Computed values

compound & space group & system & functional & remark & result & experimental value \\
\hline
SrMn4O8 & R-3m & - & WC & - & average volume per atom 12.4 Å3/atom & - \\
NbZrSr2O6 & P4/mmm, No. 123 & - & SCAN & - & density of electronic states g(E) within roughly 0.2 eV on either side of the Fermi level 0.217 states/eV per atom & - \\
ZrPbO3 & P4mm, No. 99 & - & DFT-r2SCAN & doubtful & calculated density 7.862 g/cm^3; unit-cell edge length c 4.281 Å & ZrPbO3 (Pbam): density = 8.3 g/cm³ \\
Mg2HgSeTe2 & P3m1, No. 156 & - & DFT-PBEsol & - & harmonic mean of the directional hole effective masses 0.134 m0 & - \\
LiO4I & I41/a & - & PBEsol+D3 & - & CBM effective mass 0.43 m0 & - \\
Pd2Si & Fm-3m & - & DFT-PBEsol & - & density of electronic states g(E) within roughly 0.2 eV on either side of the Fermi level 0.579 states/eV per atom; mean Fermi velocity ⟨v_F⟩ 5.601 10⁵ m/s & - \\
VS2 & P-3m1, No. 164 & - & LDA (VWN) & - & density of electronic states g(E) within roughly 0.2 eV on either side of the Fermi level 0.682 states/eV per atom; mean Fermi velocity ⟨v_F⟩ 3.448 10⁵ m/s & - \\
cotunnite (PbCl2) & - & - & DFT-PBEsol & - & lowest optical phonon frequency at Γ (imaginary shown as negative) 23.98 1/cm; orientationally averaged electronic relative permittivity ε_r,∞ 5.195; directionally averaged long-wavelength refractive index 2.279 & electronic permittivity = 4.5 (square of refractive index), refractive index = 2.199 (cotunnite, at 589 nm) \\
ZnSn2O3 & Cmm2, No. 35 & at 6 GPa & PBE+D3 & - & theoretical E_g 0.00 eV & - \\
W2S3Se & P3m1, No. 156 & (0001) biaxial strain, ε_∥ = +2.4%, ε_⊥ = 0 & PBE+D3(BJ) & doubtful & static dielectric constant 12.3 & - \\
ZrHf2GeO8 & Pmm2, No. 25 & - & DFT-PBE & doubtful: it includes the strain energy of another functional's geometry & ΔE_f -2.92 eV/atom & - \\
VTiO4 & P21/m, No. 11 & uniaxially strained by -3% along [010] & DFT-PBEsol & - & net spin moment 0.17 μB/atom & - \\